Simulation summary

Compound, System, Functional, Remark, "Most-stable-site segregation energy, bulk RuAl same-site reference, negative when bound [eV]"
interstitial B at the Σ3 (111)[1-10] symmetric tilt grain boundary in CsCl-type RuAl, 1.62 solute atoms per nm², PBEsol, not checked against measurements, -0.25